First-principles data

tetragonal GeTcO4 in I41md, No. 109 | HSE06 | net moment 0.00 μB/atom
cubic TaCr2Al in Fm-3m, No. 225 | r²SCAN | largest atomic moment 2.22 μB | magnetisation 0.80 T | size of the spin polarisation at Fermi level 92 % | lead of parallel spins over the best other order 145.7 meV per magnetic atom
orthorhombic iron orthotantalate in Pmc21, No. 26 | r²SCAN | largest atomic moment 3.46 μB | magnetisation 0.00 T; vs experimental value: FeTaO4 (P42/mnm): ordered moment 2.96 μB (for Fe, 77 K)
tetragonal GaHf3N5 in I-4m2, No. 119 | r²SCAN | volume 12.4 Å³/atom
monoclinic SrRu2Si in P21/m, No. 11 | r²SCAN | energy of formation -0.42 eV/atom
monoclinic BaSr5As3 in Cm, No. 8 | r²SCAN (remark: the magnetic order is undecided) | largest atomic moment 0.07 μB | magnetisation 0.07 T | size of the spin polarisation at Fermi level 40 %
BiOsTcO6 in P-31c | r²SCAN | shear modulus 54 GPa | Young's modulus 144 GPa
triclinic W2MoO7 in P-1, No. 2 | r²SCAN+U+rVV10 | net moment 0.40 μB/atom
rhombohedral ordered Mg0.5Zn0.5MoN2 in R3m, No. 160 | r²SCAN | energy of formation -0.66 eV/atom
trigonal Ti6CuGa in P3m1, No. 156 | r²SCAN | energy of formation -0.14 eV/atom
trigonal GeSi2N4 in P-3, No. 147 | r²SCAN | calculated least direct gap 4.29 eV
cubic LiPd4Be3 in Im-3m, No. 229 | r²SCAN | volume 11.3 Å³/atom
orthorhombic YFeSi2 in Cmcm, No. 63 | r²SCAN | shear modulus 66 GPa | Young's modulus 167 GPa
orthorhombic Cs2SrSnI6 in Pmn21, No. 31 | r²SCAN | density 4.12 g/cm³ | energy above competing phases 24 meV/atom | cohesive energy 2.87 eV/atom
monoclinic Pb2ZrO5 in P21/c, No. 14 | r²SCAN+rVV10 | volume 14.4 Å³/atom
trigonal Ag3ZnO2 in P31m, No. 157 | r²SCAN | volume 14.4 Å³/atom